DFT results

Crystal	Case	Functional	Remark	Bader charge of the reacting Si atom at the transition state [e]	Bader charge of the reacting O atom at the transition state [e]	Bader charge of the reacting N atom at the transition state [e]	Bader charge of the reacting H atom at the transition state [e]
methylated amorphous SiO2 (a model of SiOCH), with 2.8 Si-CH3 and 1.4 OH per nm²	reaction OH* + aniline → NHPh* + H2O, 1.45 nm² cell	r2SCAN+rVV10	one patch of a glass that a learned potential made; the slab may have a lower form	3.32	-1.29	-1.47	0.57